Simulation summary

Crystal; Space group; Case; Method; Remark; ΔE_f [eV]
Sc2Ir5B4; Fmmm; neutral B vacancy, 33-atom cell, from the pure elements; PET-MAD-S 1.6 (machine-learned potential); -; 0.92
NaCd₂InS₄; I4̄2m, tetragonal; neutral indium antisite on the sodium site, 32 atoms per supercell, pure elements as reference; PBEsol; -; 2.37
ordered Zr₀.₅Ti₁.₅N; Amm2, orthorhombic; neutral missing nitrogen atom (next to 5 Ti and 1 Zr), 24 atoms per supercell, pure elements as reference; HSE06; doubtful: it includes the strain energy of another functional's geometry; 4.21
TaW₅Mo₃; P1̄, triclinic; neutral missing molybdenum atom (site 1 of 4), 36 atoms per supercell, pure elements as reference; HSE06; doubtful: it includes the strain energy of another functional's geometry; 4.72
CaMgGe; P31m, trigonal; neutral missing germanium atom (next to 3 Ca and 6 Mg), 27 atoms per supercell, pure elements as reference; PET-OMat-S (machine-learned potential); -; 2.15
Pb₆S₂SeTe₃; C2, monoclinic; neutral missing tellurium atom (site 1 of 3), 36 atoms per supercell, pure elements as reference; vdW-DF2; doubtful: it includes the strain energy of another functional's geometry; 1.56
ordered Sn₀.₂₅Si₀.₂₅Ge₀.₅; Amm2, orthorhombic; neutral hydrogen interstitial, 32 atoms per supercell, pure elements as reference; PET-MAD-S 1.6 (machine-learned potential); -; 1.21
BaTeSe; Imm2, orthorhombic; neutral missing selenium atom (next to 2 Te), 36 atoms per supercell, pure elements as reference; PET-OMAD-S (machine-learned potential); -; 0.94
LaAuS2; Pc; neutral S vacancy (next to 2 Au), 32-atom cell, from the pure elements; r²SCAN; -; 2.36
In₆P₄AsSb; C2, monoclinic; neutral missing phosphorus atom (site 2 of 4), 36 atoms per supercell, pure elements as reference; r²SCAN+D3(BJ)-ATM; -; 2.70
Hf₃Ru₄Fe; P4/mmm, tetragonal; neutral ruthenium antisite on the hafnium site (8-fold site), 32 atoms per supercell, pure elements as reference; PBEsol; -; 3.15
Ba₅Ge₂Bi; I4/mcm, tetragonal; neutral missing barium atom (14-fold site), 32 atoms per supercell, pure elements as reference; HSE06; doubtful: it includes the strain energy of another functional's geometry; 0.48
Co₃In₂O₈; C2/m, monoclinic; neutral missing cobalt atom (site 2 of 2), 26 atoms per supercell, pure elements as reference; r²SCAN; -; 5.80
InGa₅PSb₅; P3m1, trigonal; neutral missing gallium atom (site 5 of 5), 36 atoms per supercell, pure elements as reference; r²SCAN+rVV10; doubtful: it includes the strain energy of another functional's geometry; 2.29
MgIr₂In; Fm3̄m, cubic; neutral magnesium antisite on the indium site, 32 atoms per supercell, pure elements as reference; r²SCAN+SOC; doubtful; 0.02
Zr₂PtGa₂; P4/mbm, tetragonal; neutral missing platinum atom, 30 atoms per supercell, pure elements as reference; r²SCAN+D3(BJ)+SOC; -; 4.21
HfNi4Al3; R-3m; neutral Ni-on-Hf antisite, 32-atom cell, from the pure elements; PET-OMat-S (machine-learned potential); -; 1.07
HgZn₅Se₃Te₃; Cm, monoclinic; neutral selenium antisite on the tellurium site (site 2 of 3), 36 atoms per supercell, pure elements as reference; PET-MAD-S 1.6 (machine-learned potential); -; -0.48
Sc2HfB6; P6/mmm; neutral Sc vacancy, 27-atom cell, from the pure elements; mBEEF; doubtful: it includes the strain energy of another functional's geometry; 5.07
CdZn₇S₆Se₂; P1, triclinic; neutral missing zinc atom (site 5 of 7), 32 atoms per supercell, pure elements as reference; AM05; doubtful: it includes the strain energy of another functional's geometry; 3.17
Al₆PAsSb₄; P1, triclinic; neutral antimony antisite on the arsenic site, 48 atoms per supercell, pure elements as reference; HSE06; doubtful: it includes the strain energy of another functional's geometry; 0.65
Ta₄Nb₄CN₃; P3m1, trigonal; neutral nitrogen self-interstitial, 48 atoms per supercell, pure elements as reference; PET-MAD-S 1.6 (machine-learned potential); -; -2.69
CaPb₂Te₃; P3̄m1, trigonal; neutral helium interstitial, 24 atoms per supercell, pure elements as reference; HSE06; doubtful: it includes the strain energy of another functional's geometry; 0.77
Mo₂SSe₂Te; -; neutral missing molybdenum atom (next to 2 S, 2 Se and 2 Te) in a sheet, 36 atoms per supercell, pure elements as reference; PBEsol; -; 5.44
La₃FeAl₃Si₂; P31m, trigonal; neutral missing lanthanum atom, 27 atoms per supercell, pure elements as reference; BEEF-vdW; doubtful: it includes the strain energy of another functional's geometry; 3.62
MgLa₅Sc₂; I4mm, tetragonal; neutral magnesium self-interstitial, 32 atoms per supercell, pure elements as reference; LDA; doubtful: it includes the strain energy of another functional's geometry; 1.03
Hf₃B₂Bi; P6₃/mmc, hexagonal; neutral missing boron atom, 36 atoms per supercell, pure elements as reference; HSE06; doubtful: it includes the strain energy of another functional's geometry; 1.50
Ag₄GeSb₃Te₈; R3̄m, rhombohedral; neutral germanium antisite on the tellurium site (next to 3 Ag and 3 Sb), 32 atoms per supercell, pure elements as reference; PET-OMat-S (machine-learned potential); -; 0.99
Ti2S3; P-31c; neutral Ti interstitial, 40-atom cell, Ti-rich; r²SCAN+D3(BJ); -; -1.50
Ru₅Ir; P6̄2m, hexagonal; neutral ruthenium antisite on the iridium site, supercell of 36 atoms, under iridium-rich conditions; HSE06; doubtful: it includes the strain energy of another functional's geometry; 0.19
BaFeSi₃; I4mm, tetragonal; neutral missing silicon atom (5-fold site), 25 atoms per supercell, pure elements as reference; TM; doubtful: it includes the strain energy of another functional's geometry; 0.41
Mg₅HfAu₆; P1̄, triclinic; neutral hafnium antisite on the magnesium site (site 1 of 3), 24 atoms per supercell, pure elements as reference; LDA+SOC; doubtful: it includes the strain energy of another functional's geometry; 0.33